Calculated properties

Q: What does r2SCAN+rVV10 give for a TiW₇(112) slab (P4/mmm, No. 123)?
A: The electron work function is 4.92 eV.

Task: estimate the r2SCAN result for a RhCu₄(110) slab (I4/m, No. 87).
Answer: electron work function 4.48 eV

Q: What does r2SCAN give for a ThIr₂Ge₂(103) slab (P4/nmm, No. 129)?
A: The electron work function is 4.13 eV.

Q: What does r2SCAN give for an In₁₁Se₁₆(001) slab (P4̄m2, No. 115)?
A: The electron work function is 4.63 eV.

Q: What does r2SCAN+rVV10 give for a CrB-type YGe(001) slab?
A: The electron work function is 3.24 eV.

Task: estimate the r2SCAN result for a Nb₃B₂(201) slab (P4/mbm, No. 127).
Answer: electron work function 4.20 eV
When Nb3B2 (P4/mbm) is measured, the work function is 3.3 eV (thermionic emission).

Q: What does PBEsol give for a UMn(221) slab (Fd3̄m, No. 227)?
A: The electron work function is 3.67 eV.

Task: estimate the r2SCAN+rVV10 result for a KAu₃In₄(101) slab (P4/mmm, No. 123).
Answer: electron work function 3.41 eV

Task: estimate the r2SCAN result for a Ho₂Tm₂Ir₃(0001) slab (R3̄m, No. 166).
Answer: electron work function 2.54 eV

Q: What does r2SCAN+rVV10 give for the (10-2) surface of Ge3SbTe6 (P21/m)?
A: The electron work function is 4.63 eV.

Q: What does r2SCAN give for a Hf₄AlP(332) slab (I422, No. 97)?
A: The electron work function is 4.09 eV.

Task: estimate the r2SCAN result for a Ni₂HfSb(101̄2) slab (P6₃/mmc, No. 194) (spin-restricted).
Answer: electron work function 4.01 eV

Task: estimate the r2SCAN result for a La₃ZrPd₁₂(100) slab (Im3̄m, No. 229).
Answer: electron work function 4.09 eV

Q: What does r2SCAN give for a Sc₂B₃C₂(111) slab (Cmmm, No. 65)?
A: The electron work function is 3.34 eV.

Q: What does r2SCAN give for a FeCo₅Al₄(110) slab (P4/mmm, No. 123)?
A: The electron work function is 4.92 eV.

Q: What does r2SCAN give for a Rh₂ZrSi(201) slab (Pnma, No. 62)?
A: The electron work function is 4.04 eV.